Calculated properties

r²SCAN+rVV10 gives a regular Al-O bond near the Al₂O₃/4H-SiC(0001) interface (1.3 Å into the amorphous Al2O3 from interface 1, the Si face, (0001), of 4H-SiC against Al2O3, total charge 0, reaction: Al-O + H2O → Al-OH + H-O) (remark: one path at one site in one model; an end point may not be fully relaxed; not checked against measurements) an EIS − E(site⁰) − E(H₂O, gas) of -0.65 eV and a ΔEFS vs. neutral site + H₂O(g) of 0.35 eV.
harmonic transition-state theory on optB88-vdW//rev-vdW-DF2 predicts that the reaction Hf(NH2)Cp2* + H* → Hf(NH2)(Cp)* + CpH* on Hf/N-terminated HfN(100) (remark: the same calculation in rev-vdW-DF2 missed its lab check on barriers; the saddle is only one stage's, and another may be higher; a lower path, on which other bonds change too, may exist; the barrier may be far too high, as the path may not begin at the reactant's lowest pose; DFT didn't follow the whole path) has a log10 k_fwd (s⁻¹ per site, unit coverages) at 200 °C of -12.1, a log10 k_fwd (s⁻¹ per site, unit coverages) at 300 °C of -7.8, a log10 k_fwd (s⁻¹ per site, unit coverages) at 400 °C of -4.8 and a log10 of the backward rate constant in site⁻¹ s⁻¹ at 300 °C and unit coverages of -4.6.
rev-vdW-DF2 gives substitutional Pd at a lattice site 3.9 Å below the stepped Ru(101̄5) surface (remark: this method missed its lab check on pure metals) a Pd_Ru defect formation energy with chemical potentials from solid Pd and solid Ru of 0.48 eV.
DFT-HSE06 gives an interstitial C atom near the interface of a Si₄O₅N₂ layer on Si(001) (0.7 Å into the Si from interface 2, bonded to 1 H + 3 Si at charge +2, bonded to 3 Si at charge -2, Fermi level at the VBM of Si, against graphite) (remark: one site in one model; includes a wider rearrangement of the stack; its rebonding leaves an atom further out short of a bond; not checked against measurements) a formation energy (q = -1) of 3.45 eV.